DFT results

GGA-PBEsol gives trigonal Mn2NiS2Se (P3m1) (remark: doubtful) a lattice constant a of 3.492 Å, a cell length c of 8.559 Å, a density ρ of 5.725 g/cc, an average nearest-neighbor distance ⟨dNN⟩ of 2.407 Å, a distance from nickel to the closest atom in its first coordination shell of 2.275 Å and a longest Ni–X distance (X = first-shell neighbor) of 2.275 Å. MACE-MPA-0+D3(BJ) (machine-learned potential) gives cubic BaSnO3 (started as Pmmm) a modulus of rigidity (Hill average) of 87.54 GPa, an isotropic Young's modulus in the Voigt–Reuss–Hill (VRH) scheme of 217.4 GPa, an elastic stiffness c11 of 264.3 GPa, an elastic stiffness c12 of 78.50 GPa, an elastic stiffness c44 of 84.14 GPa and an energy relative to the Pm-3m phase of 0.00 meV/atom. Experimentally, it has a shear modulus of 99.9 GPa (cubic, ceramic, 298 K, about 95% dense) and a Young's modulus of 244 GPa (cubic, ceramic, 298 K, about 95% dense).